Computed values

formula	space group	case	functional	remark	expansion perpendicular to the sheet [Å]
Ir	Fm-3m, No. 225	decohesion at a (111) layer of interstitial boron atoms, 3.91 B atoms/nm² (1 per 4 primitive in-plane cells), charge-neutral supercell, cleavage plane between atomic layers 2.22 Å apart, B in the crystal prior to cleavage	r2SCAN	estimated from the stress that remains	0.21